Computed values

compound	space group	case	functional	result
ScMnNi3Cu3	R3	-	r2SCAN	near-Fermi-level density of states (DOS, window half-width ≈ 0.4 eV) 0.537 states/eV per atom; spin polarisation near the Fermi level -10.99 %; maximum local spin moment 3.930 Bohr magnetons; mixing enthalpy with respect to R32 Sc2Ni3Cu3 and R32 Mn2Ni3Cu3 8.639 meV per atom
L10 VIr	-	Ge substitutional on Ir, 1 in 16	HSE06	near-Fermi-level density of states (DOS, window half-width ≈ 0.4 eV) 0.580 states/eV per atom